Computed values

According to r2SCAN with HSE06 band edges, Li on Be's site in MgBeS2 (I-42d) (remark: further charges may be stable) has a transition level above valence band (0/-1) of 1.04 eV and a transition level below conduction band (0/-1) of 3.14 eV.

At the HSE06 level, a Br-for-S substitution (Br_S) in RhBiS (P2_13, cubic) (remark: further charges may be stable) shows a transition level above valence band (+1/0) of 0.94 eV and a transition level below conduction band (+1/0) of 0.00 eV.

At the r2SCAN+rVV10 with HSE06 band edges level, a Na-for-Ca substitution (Na_Ca) in B1 CaSe (remark: further charges may be stable) shows a transition level above valence band (0/-1) of 0.26 eV and a transition level below conduction band (0/-1) of 2.71 eV.

According to HSE06, a complex of a Si-for-B substitution and a C-for-B substitution (Si_B–C_B) in cubic BN (remark: at or just beyond a band edge in HSE06) has a transition level above valence band (0/-1) of 5.82 eV and a transition level below conduction band (0/-1) of -0.02 eV.